First-principles data

According to DFT (r2SCAN), helium at an interstitial site (He_{i}) in alpha-TiO in C2/m has a single-atom helium binding energy in the host of -0.99 eV, a relaxation volume of one He interstitial of 2.4 Å³ and a change in total magnetization of the cell upon insertion of one He atom of 0.02 μB.
At the DFT (r2SCAN) level, CuSb2 in Pnnm shows a density ρ of 7.36 g/cm3, a decomposition energy (negative if stable) of 88 meV atom⁻¹, a cohesive energy of 2.91 eV/atom and a density of states at the Fermi energy of 0.42 per eV per atom.
According to the study of adsorption in the RPA (on RPBE's orbitals and structures), the (111) surface of ZrIr2Pt in P4/mmm (sites: 2) has a ΔE_RPA(top − best non-top site) for CO of -0.12 eV.
At the DFT (r2SCAN) level, a neutral oxygen vacancy (V_{O}) in Ru4Tl4O13 in F-43m (in the oxygen-rich limit) shows an E_f of 0.99 eV.
According to r²SCAN+U+rVV10, MnAlI3 in R-3 has a bulk modulus of 19 GPa.
At the DFT (r2SCAN) level, Ga3PtRu2 in Cmmm shows a density ρ of 12.17 g/cm3, a decomposition energy (negative if stable) of -7 meV atom⁻¹, a cohesive energy of 4.96 eV/atom and a density of states at the Fermi energy of 0.21 per eV per atom.
According to r²SCAN+rVV10, Cd2MgSe3 in Cmc2_1 has a modulus of elasticity in shear of 15 GPa and a modulus of elasticity of 41 GPa.
According to DFT (r2SCAN), HfGaLaBaO6 in R3 has a ΔHf of -3.24 eV/atom.
At the DFT (r2SCAN) level, Gd3SbO7 in Cmcm shows a calculated band gap of 3.58 eV.
According to DFT (r2SCAN), Cr2TiB4 in Immm (spin polarization neglected) has an average volume per atom of 8.3 A^3/atom.
At the DFT (r2SCAN) level, ZnAl2Se4 in Fd-3m shows a bulk modulus of 76 GPa. In the lab, ZnAl2Se4 (defect chalcopyrite, I-4) shows a bulk modulus of 43.7 GPa (second-order Birch-Murnaghan fit, high-pressure X-ray diffraction).
According to DFT (r2SCAN), NbAlN2 in P6_3/mmc has a bulk modulus of 307 GPa.
According to r²SCAN+rVV10, Nb4Sn2C3 in P-3m1 has a density ρ of 8.20 g/cm3, a cohesive energy of 6.85 eV/atom and a density of states at the Fermi energy of 0.367 per eV per atom.
At the DFT (PBEsol) level, Cu2LiPSe4 in I-4 shows a bulk modulus of 56 GPa.
At the the study of a defect (r²SCAN+rVV10, against HSE06's band edges) level, Si on N's site in (NO2)SbF6 in Cmmm shows a defect formation energy at mid-gap under the most favorable growth conditions of 6.97 eV.
At the DFT (r2SCAN) level, Hf2N2Po in Immm shows a density ρ of 9.97 g/cm3 and a cohesive energy of 6.40 eV/atom.
At the DFT (r2SCAN) level, a (11-20)-oriented surface of Mo3Al2MgPbO11 in P6_3mc shows a surface energy per unit area of 1.59 J m-2.
At the DFT (r2SCAN) level, a neutral oxygen vacancy (V_{O}) in LuInB2O6 in R-3 (in the oxygen-rich limit) shows an E_f of 6.08 eV.
According to DFT (r2SCAN), TiMn3N4 in Pm-3m has a modulus of elasticity in shear of 144 GPa and a modulus of elasticity of 354 GPa.
According to DFT (r2SCAN), a (3 3 1)-oriented surface of full-Heusler AlTaFe2 (spin polarization neglected) has a surface energy per unit area of 3.59 J m-2.
At the DFT (r2SCAN) level, Hf3PbC2Bi in P2/m shows a modulus of elasticity in shear of 29 GPa and a modulus of elasticity of 74 GPa.
At the DFT (r2SCAN) level, Os3CrTi2 in P-3m1 shows a net magnetic moment μ of 0.00 μB/atom.
According to DFT (r2SCAN), a (0 1 -1)-oriented surface of HfMgGe3O9 in P-1 has a surface energy per unit area of 1.23 J m-2.
According to DFT (r2SCAN), SnFeRu2 in Fm-3m has a density ρ of 10.58 g/cm3, a decomposition energy (negative if stable) of -41 meV atom⁻¹, a cohesive energy of 5.23 eV/atom and a density of states at the Fermi energy of 0.47 per eV per atom.
According to DFT (PBEsol), Ti2Te3 in Cm has a modulus of elasticity in shear of 38 GPa and a modulus of elasticity of 94 GPa.
At the DFT (r2SCAN) level, Ti7MnO16 in P2_1/m shows a ΔHf of -3.15 eV/atom.
At the RPBE level, Ir23La10 in P-3m1 (slab: large) shows a RPBE adsorption energy of N of -1.04 eV, a RPBE adsorption energy of O of -1.59 eV and a difference in energy of adsorption (N minus O) at the GGA-RPBE level of 0.55 eV.
According to DFT (r2SCAN), Hf8N8Te9 in R-3m has an average volume per atom of 20.5 A^3/atom.
At the r²SCAN+U level, NiTi11O24 in C2/m shows a ΔHf of -3.06 eV/atom.
At the r²SCAN+rVV10 level, a (1 1 0)-oriented surface of Al4InSb5 in Imm2 shows a surface energy per unit area of 0.84 J m-2.
At the r²SCAN+rVV10 level, Ba3Ge4Te in R3c shows a calculated lowest direct bandgap of 1.47 eV.
At the DFT (r2SCAN) level, Zr2Hf5Ca3N10 in R-3m shows a modulus of elasticity in shear of 159 GPa and a modulus of elasticity of 381 GPa.